Simulation summary

Within r2SCAN+rVV10 shifted to the HSE06 gap, Tl3RhF7 (space group P1) is found to have a refractive index at long wavelengths of 2.50, an electronic permittivity of 6.27, a refractive index at 589 nm of 1.67, a birefringence at long wavelengths of 0.486, a birefringence at 589 nm of 0.526 and an onset of direct absorption at 1 per μm of 0.85 eV.